Computed values

Within HSE06 hybrid DFT, SnZnF₆ [R3̄, rhombohedral] is found to have a theoretical band gap of 6.21 eV.

Within HSE06 hybrid DFT, WUO₆ [P1̄, triclinic] is found to have a theoretical band gap of 3.27 eV.

Within LDA, As in Si(001) at +3% strain under Sb at Δμ = −0.7 eV is found to have a surface energy of 1.14 J/m², a clearing potential of -0.957 eV, a mean surface stress of 0.354 N/m and a distance to a phase boundary of 0.22 eV.

AcSi₂P₂N₇ [Pmn2₁, orthorhombic] was studied in r2SCAN meta-GGA, where its volume equals 11.7 Å³ per atom.

RhAlF₆ [R3̄, rhombohedral] was studied in r2SCAN meta-GGA, where its electronic permittivity by r2SCAN equals 2.69.

Within DD-RSH-CAM with spin-orbit coupling, AlLiGeSe₄ [I222, orthorhombic] is found to have a theoretical excess of the least direct gap over the band gap by DD-RSH-CAM of 0.20 eV.

AuRaAs(112̄2) surface [P6̄m2, hexagonal] was studied in r2SCAN+rVV10, where its work function equals 3.07 eV.

IrOsRuP₂ [P3m1, trigonal] was studied in r2SCAN meta-GGA, where its energy of formation equals -0.41 eV per atom.